DFT results

Crystal, Space group, Case, Theory, Mean outward shift of the defect site's first shell of neighbours [Å], Largest shift of a host atom [Å]
GaIr4Y2Ge3, P-4m2, "Ga_{Y}× center, 30-atom host supercell", r²SCAN, 0.007, 0.342
Cd7S3SeTe3, R3m, "V_{Te}× center (site 3 of 3), 42-atom host supercell", r²SCAN, -0.393, 0.692